Q: What does PBEsol ΔSCF on r2SCAN geometries give for substitutional tin adjacent to substitutional platinum (SnSi–PtSi) in elemental silicon (charge 0, atom: Sn with 3 Si at 2.56 Å and 1 Pt at 2.58 Å, part of the defect) (remark: such values missed their lab check, which had only other elements; the ground state's spin is unsure; one k-point can split like atoms by about 0.3 eV; less sure, as charge may have moved towards the hole)?
A: The core-level Sn 3d binding-energy shift (relative to Sn on Si's site at charge 0) is 0.18 eV.

Q: What does r2SCAN ΔSCF give for a tin atom occupying an indium lattice site adjacent to a carbon atom occupying a phosphorus lattice site (SnIn–CP) in indium monophosphide (charge 0, atom: Sn with 1 C at 2.18 Å and 3 P at 2.57 Å, part of the defect) (remark: such values missed their lab check, which had only other elements; one k-point can split like atoms by about 0.3 eV)?
A: The core-level Sn 3d binding-energy shift (relative to Sn on In's site at charge +1) is -0.46 eV, the initial-state part of the Sn 3d shift (relative to Sn on In's site at charge +1) is -0.49 eV and the final-state (screening) part of the Sn 3d shift (relative to Sn on In's site at charge +1) is 0.03 eV.